First-principles data

crystal; space group; system; method; remark; ν_res, lowest resonant scattering frequency of phonons, sharp or broad, from phase shifts [THz]
ZnInGaO4; #160; iron interstitial, ordered cell, defect charge +3, 2S = 5; PBEsol (partly with r2SCAN force constants) + T-matrix; "not checked against measurements; the defect's scattering is probably a little low; a charged defect's resonance can depend on the cell's size; leaves out scattering by the defect's spin or reorientation; the real, disordered material conducts heat much less well"; 1.5
4H-SiC; P63mc; Ga on C's site, 4H polytype, hexagonal (h) C site, neutral, 1 unpaired electron; PBEsol (partly with r2SCAN force constants) + T-matrix; "not checked against measurements; leaves out scattering by the defect's spin or reorientation; rough, as its electronic state depends on the k-points; sensitive to a small gap between the defect's levels"; 4.0